Simulation summary

Mg1 Sn1 Tb1 (I4/mmm), (110) slab, terminated by TbSn over Mg by DFT (r2SCAN) => work function φ 4.10 eV